(100)-oriented ordered Mg$_{0.2}$Hg$_{0.8}$Se surface (space group I$\bar{4}$m2, no. 119), film thickness 8.7 Å / PBEsol / theoretical energy gap 0.7 eV